Simulation summary

At the PET-OMat-S (machine-learned potential) level, Rh<sub>4</sub>Eu<sub>2</sub>AsP<sub>3</sub> in Amm2, no. 38 shows a lowest optical phonon at the zone centre (negative if imaginary) of 80.03 cm⁻¹. At the r2SCAN+SOC level, InCu<sub>4</sub>Lu in F-43m, no. 216 shows a volume of 14.9 Å³ per atom.